CoSi2, (110) surface, fluorite structure, unreconstructed, terrace ending in a whole Si-Co-Si layer, vicinal to (111), lowest-energy edge termination in PBEsol at midway chemical potentials, whose least coordinated atom is Co with 6 neighbours, stoichiometric by DFT (PBEsol) (remark: not checked against measurements) -> surface energy 2.00 J/m2
cluster of 2 Rh atoms on the bare (010) surface of α-MoO3, energetically best arrangement flat on the substrate by r²SCAN+rVV10 -> shortest Rh-Rh distance within the cluster 2.53 Å, shortest distance to a surface O atom 1.99 Å, net Bader charge on the cluster 1.03 e, net Hirshfeld spin moment on the cluster 1.8 μB, adhesion energy against the free cluster frozen in this shape (positive if bound) 5.28 eV
InGaZnO4 (P2/m), N on O's site next to N on O's site, with its cations ordered, in its lowest form at each charge by HSE06 hybrid DFT (remark: the spin is unsure; the supercell may bias an open shell's anisotropy; not checked against measurements) -> slope of the formation energy with tensile biaxial strain in the (001) plane (charge +2, Fermi level at the valence band top) 22 meV/%, slope of the formation energy with tensile strain under uniaxial stress along [100] (charge +2, Fermi level at the valence band top) -16 meV/%
interstitial Te inside the layer in free-standing monolayer 2H-MoTe2 by r²SCAN+rVV10 (remark: the same atoms are lower as another defect; not checked against measurements) -> formation energy when neutral (from solid Te) 3.43 eV, formation energy when neutral (Mo-rich) 3.77 eV, formation energy when neutral (Te-rich) 3.43 eV
Si–Si bond rupture in aqueous medium with HF as the etching species (silicon represented by the cluster Si(SiH3)F2–SiH3), plus 6 explicit H2O, etchant conc. 1 M, proceeding associatively by ωB97M-V/SMD//B3LYP-D4 (remark: this method missed its lab check) -> electronic energy of the reactant complex relative to the separated reactants -38.8 kJ/mol, electronic energy of the first transition state relative to the separated reactants (Si-F forms) -40.0 kJ/mol, electronic energy of the first intermediate relative to the separated reactants (adduct) -63.5 kJ/mol, electronic energy of the second transition state relative to the separated reactants (Si-Si breaks) 8.8 kJ/mol, electronic energy of the second intermediate relative to the separated reactants (with the bond broken and a new group on the center) 3.5 kJ/mol, electronic energy of the third transition state relative to the separated reactants (2 H transfers) 2.4 kJ/mol
4H-SiC, Rh_Si center, at a hexagonal (h) Si lattice site, total spin moment 2 μB in the -1 charge state and 3 μB in the -2 charge state by DD-r²SCAN (remark: such values missed their lab check) -> vertical emission energy if radiative (electron capture at charge -1) 0.41 eV, vertical photoionization energy (electron release from charge -2) 1.04 eV, vertical emission energy if radiative (hole capture at charge -2) 2.46 eV, vertical photoionization energy (hole release from charge -1) 3.09 eV
reaction acac* → CH3C(CH)O* + CH3CO* on Al/Co-terminated CoAl(110), acac: acetylacetonate by rev-vdW-DF2 -> C-C distance in the transition state (breaking bond) 1.85 Å, magnitude of the transition state's imaginary frequency (rigid slab) 298 cm-1, net Bader charge on the adsorbate in the transition state -1.81 e, zero-point correction to the forward barrier -0.06 eV
bare Si(100), with buckled dimers (p(2×2)), Zr atom (bonded to 4 Cl, and to 2 Si of the surface) of intact adsorbed ZrCl4, coverage 0.85 per nm² by r²SCAN ΔSCF on r²SCAN+rVV10 geometries (remark: its lab check passed, but had no case like this; partly dissociated, with a bond stretched by over 18%; its calibration, in a metal, may not carry over; at best metastable, as a reacted form is lower; less sure, as electrons probably drifted into a level that the hole pulls down; less sure for a transition metal in a compound) -> core-level Zr 3d5/2 binding energy (from the vacuum level of the adsorbate-free surface, calibrated to one measured line) 185.88 eV
CH2F2* → CHF2* + H* on Ir(211) by optB88-vdW//rev-vdW-DF2 (remark: not checked against measurements) -> reaction energy (each species adsorbed separately) -0.77 eV
amorphous In-Ga-Zn oxide (In:Ga:Zn = 2:1:1), In atom (bonded to 5 O; 3.61 Å from the defect) at an O vacancy (charge 0; the missing O was bonded to 4 In; nearest metals In at 1.7 Å, In at 1.9 Å, In at 2.4 Å, In at 2.7 Å and In at 3.6 Å) by r2SCAN meta-GGA (remark: such values missed their lab check, which had only other elements; a learned potential made the glass) -> quadrupole coupling C_Q of ¹¹⁵In 163 MHz, field-gradient asymmetry η 0.36
gas-phase ligand exchange ScCp2Cl + BH3 → ScHCp2 + BH2Cl by collision-limit rate theory on PBE0-D3(BJ)//ωB97X-D3(BJ) (remark: not checked against measurements; no saddle was found, and the real rate may be far lower) -> log10 of an upper bound on the rate constant in cm³ molecule⁻¹ s⁻¹ (100 °C, high-pressure limit) -24.8, log10 of an upper bound on the rate constant in cm³ molecule⁻¹ s⁻¹ (200 °C, high-pressure limit) -21.3, log10 of an upper bound on the rate constant in cm³ molecule⁻¹ s⁻¹ (300 °C, high-pressure limit) -19.1, log10 of an upper bound on the rate constant in cm³ molecule⁻¹ s⁻¹ (400 °C, high-pressure limit) -17.5
surface reaction ZnCl(ads) + H(ads) → Zn(ads) + HCl(ads) on Ru(0001) by harmonic transition-state theory on optB88-vdW//rev-vdW-DF2 (remark: the same calculation in rev-vdW-DF2 missed its lab check on barriers) -> log10 of the forward rate constant in s⁻¹ (200 °C, per site at unit coverages) -2.1, log10 of the forward rate constant in s⁻¹ (300 °C, per site at unit coverages) 0.7, log10 of the forward rate constant in s⁻¹ (400 °C, per site at unit coverages) 2.6, log10 of the backward rate constant in s⁻¹ (300 °C, per site at unit coverages) 12.1
gas-phase reaction Ir(cod)Cp → Ir(cyclo[CH2CH2CHCHCH2CHCHCH])Cp + H, cod: 1,5-cyclooctadiene by PBE0-D3(BJ) (remark: not checked against measurements) -> reaction enthalpy at 298 K 367.8 kJ/mol, reaction entropy at 298 K and 1 bar 128 J/(mol K)
reaction Al(CH3CH(CH2)CH3)(N(CH3)2)* → Al(CH3CH(CH2)CH3)* + N(CH3)2* on Al-terminated Al3Ta(110) by harmonic transition-state theory on optB88-vdW//rev-vdW-DF2 (remark: the same calculation in rev-vdW-DF2 missed its lab check on barriers) -> log10 of the forward rate constant in s⁻¹ (200 °C) 2.8, log10 of the forward rate constant in s⁻¹ (300 °C) 4.7, log10 of the forward rate constant in s⁻¹ (400 °C) 6.0, log10 of the backward rate constant in s⁻¹ (300 °C, per site at unit coverages) 9.2
reaction NiCp2* → Ni(Cp)* + (Cp)* on Ni-terminated δ-Ni2Si(100) (axes b < a < c) precovered with 6.4 CH3 per nm², slab area 1.57 × 10⁻¹⁴ cm² per cell by harmonic transition-state theory on rev-vdW-DF2 (remark: this method missed its lab check on clean surfaces' barriers; a lower path may have been missed; DFT didn't follow the whole path; may be too fast, as any rise to the separated fragments isn't counted) -> log10 of the forward rate constant in s⁻¹ (200 °C) -4.6, log10 of the forward rate constant in s⁻¹ (300 °C) -1.5, log10 of the forward rate constant in s⁻¹ (400 °C) 0.6, log10 of the reaction probability per collision from the gas (300 °C, if the layer doesn't block it) -12.2
cyclo[CCCH(O)CCHCH](ads) → CCHCHCCCHO(ads) on Mo(111) by r²SCAN+rVV10//rev-vdW-DF2 (remark: not checked against measurements) -> reaction energy (each species adsorbed separately) -1.34 eV
Cu in place of one Ni atom 4.0 Å below the ferromagnetic Ni(111) surface by rev-vdW-DF2 (remark: this method missed its lab check on pure metals) -> substitution energy (Cu taken from solid Cu, Ni returned to ferromagnetic solid Ni) 0.19 eV
sinoite (Si2ON2), Rh_Si center by r2SCAN meta-GGA (remark: this charge state isn't settled) -> Bader charge of the Rh atom (defect charge -1) 1.11 e, Bader charge of the Rh atom (defect charge -2) 0.81 e
aqueous [Pt(CH3N5)(OH)(H2O)2]⁺ ion, square planar, singlet, ligand bound by 1 ring N, protonated at ring N; ligand, in any protonation state: 5-aminotetrazolate by B3LYP-D4/C-PCM with no outer waters -> highest harmonic wavenumber 3761 cm-1
m-HfO2, Ru_Hf center, total spin moment of 0 μB in the -2 charge state and 1 μB in the -3 charge state by HSE06 hybrid DFT (remark: one charge is never the lowest (negative U)) -> transition level above valence band (-2/-3) 5.31 eV, transition level below conduction band (-2/-3) 0.41 eV
a-InGaO (In:Ga = 3:1), O atom (bonded to 3 Ga; 3.57 Å from the defect) at interstitial H (charge -1; as H on metal; nearest metals In at 1.8 Å, In at 1.9 Å, Ga at 2.8 Å, Ga at 3.0 Å and Ga at 3.7 Å) by r2SCAN meta-GGA (remark: such values missed their lab check; a learned potential made the glass; usually not the lowest form at this charge) -> quadrupole coupling C_Q of ¹⁷O 3.61 MHz, field-gradient asymmetry η 0.83
amorphous SiO2 with 4.1 OH per nm², reaction O-H* + Ru(tmm)(CO)3 → O-Ru(CO)3(tmm·H)* (Ru(tmm)(CO)3 = tricarbonyl(trimethylenemethane)ruthenium) at a full inhibitor layer of trimethoxy(phenyl)silane (bound by SiPh(OMe)3 + H* → SiC8H11O2* + CH4O; 2.1 per nm²), less one molecule per cell,, 1.45 nm² cell by rev-vdW-DF2//r²SCAN+rVV10 (remark: not checked against measurements; from a constrained structure, not a true saddle; one patch of a glass that a learned potential made; the reference layer relaxed to a lower form; the slab has a lower form) -> transition-state energy (relative to the separated reactants) 0.94 eV, activation barrier (from the adsorbed state) 1.62 eV, shift of the transition-state energy by the inhibitor (inhibited less uninhibited surface, each at its best site) 0.70 eV
slab model of the monoclinic Hf0.5Zr0.5O2 (-111) surface (P21/c, free-standing, 5 cation layers), 4 HF adsorbed on each side of the slab per 44 Å² cell, alternating Hf and Zr cation planes by PBEsol on r²SCAN+rVV10 geometries (remark: not checked against measurements) -> surface energy (mean of both faces, relative to the crystal and free HF at 0 K) -1.01 J/m2, energy relative to the bulk monoclinic (P21/c) phase and free HF at 0 K -277.9 meV per cation, energy change from the bare film (per HF taken up, negative if favorable) -1.468 eV
additional magnesium atom in an amorphous SiBCN matrix containing 8% hydrogen, +2 charge state, Fermi level at the middle of the gap, averaged over supercells using the most stable site in each by DD-PBE0 on r²SCAN geometries (remark: not checked against measurements; the glass is a bond-switching model; the guest binds to a flaw of the glass in some cells; the glass settled further in some cells) -> solution energy (against a free Mg atom) -2.64 eV
amorphous In-Ga-Zn-O (In:Ga:Zn = 1:2:1), Ga atom (bonded to 4 O; 3.58 Å from the defect) at an O vacancy holding two H (charge 0; as two H on metals; the missing O was bonded to 1 Ga and 3 Zn; nearest metals Zn at 1.7 Å, Zn at 1.9 Å, Zn at 1.9 Å, Ga at 2.4 Å and In at 3.5 Å) by r2SCAN meta-GGA (remark: not checked against measurements; a learned potential made the glass; includes a lasting rearrangement of the glass; with the core hole its sign may differ) -> initial-state Ga 1s binding-energy shift (relative to its element's mean in the defect-free film) 0.04 eV, initial-state Ga 1s binding-energy shift (relative to the same atom without the defect) 0.06 eV
alpha-Ta3Ge, DFT-r2SCAN optimised crystal structure by r²SCAN + spin-orbit coupling + Boltzmann transport with a constant mean free path (remark: the same calculation in r2SCAN missed its lab check) -> ordinary weak-field Hall coefficient at 295 K (negative if electron-like) (field along a) 10.9 ×10⁻¹⁰ m³/C, ordinary weak-field Hall coefficient at 295 K (negative if electron-like) (field along c) 1.08 ×10⁻¹⁰ m³/C, ordinary weak-field Hall coefficient at 295 K (negative if electron-like) (averaged over directions) 7.66 ×10⁻¹⁰ m³/C
C3H8NO3⁺ in aqueous solution, singlet, protonated at alcohol O, amine N and carboxyl O; ligand, in any protonation state: L-serinate by B3LYP-D4/C-PCM with 12 explicit outer waters -> mean number of hydrogen bonds donated to the outer waters 5, mean number of hydrogen bonds accepted from the outer waters 2.3
an isolated pair of neutral In and Xe atoms, lowest electronic state found, classical scattering by the repulsive part of the potential, by centre-of-mass energy by scalar-relativistic MP2 (remark: not checked against measurements) -> momentum-transfer cross section (at 100 eV) 5.89 Å², momentum-transfer cross section (at 300 eV) 3.73 Å²
the reaction CH2NH2* → CHNH2* + H* on N/Ti-terminated TiN(100) by harmonic transition-state theory on optB88-vdW//rev-vdW-DF2 (remark: the same calculation in rev-vdW-DF2 missed its lab check on barriers) -> log10 of the forward rate constant in s⁻¹ (200 °C) -2.8, log10 of the forward rate constant in s⁻¹ (300 °C) 0.1, log10 of the forward rate constant in s⁻¹ (400 °C) 2.0, log10 of the backward rate constant in s⁻¹ (300 °C, per site at unit coverages) 10.9
Si0.5Ge0.5(100)-(2×1), with one Cl on each dimer atom, etch step (*Ge)GeCl3 + Cl(g) → *Ge• + GeCl4(g) (Cl• breaking the last Ge-Ge back bond; once the site has reacted with 2 Cl2), at a site where one Ge atom starts bonded to Cl at 2.17, Cl at 2.17, Cl at 2.18, Ge at 2.57 Å, 1.22 nm² cell by r²SCAN+rVV10 (remark: includes the strain of a crowded layer; one random arrangement of the alloy) -> zero-point correction to the activation barrier (from the adsorbed state) -0.01 eV
amorphous In-Ga-Zn-O (In:Ga:Zn = 1:3:6), O atom (of a hydroxyl; neighbours Zn at 1.95 Å (which has 4 O), Zn at 2.00 Å (4 O), Zn at 2.33 Å (5 O); H at 0.976 Å; 0.98 Å from the defect) at interstitial H (charge -1; as a hydroxyl; nearest metals Zn at 2.3 Å, Zn at 2.4 Å, Ga at 2.4 Å, Zn at 2.7 Å and Zn at 2.9 Å) by LAK on r²SCAN geometries (remark: such values missed their lab check; a learned potential made the glass; metals trap two of the electrons, and in HSE06 such forms are almost never as stable as charge +1) -> quadrupole coupling C_Q of ¹⁷O -5.70 MHz, field-gradient asymmetry η 0.20
interstitial F at the Σ3 (112)[1-10] symmetric tilt grain boundary in CsCl-type NiAl, most stable interstitial site, one solute atom per 0.80 nm² by r2SCAN meta-GGA (remark: not checked against measurements) -> segregation energy from an interstitial site in bulk NiAl (negative if bound) -0.85 eV